Computed values

When a neutral Sb vacancy (site 1 of 2) in AuAlSb4O12 (P2/m) (36-atom cell, from the pure elements) is calculated with PET-OMAD-S (machine-learned potential), the formation energy is 5.04 eV.

We ran SCAN on V_Si (q = 0) (site 4 of 7) in GeSi7 (Pm) (germanium-rich, 32 atoms/cell) (remark: doubtful: it includes the strain energy of another functional's geometry) and found that its formation energy is 4.54 eV.

We ran DFT (PBEsol) on a neutral K vacancy in KZn4As3 (P4/mmm) (32-atom cell, from the pure elements) and found that its formation energy is 1.90 eV.

We ran PET-OMat-S (machine-learned potential) on Co_Al (q = 0) in CuCoAl2 (P4/mmm) (32-atom supercell, elemental reference states) and found that its formation energy is 1.08 eV.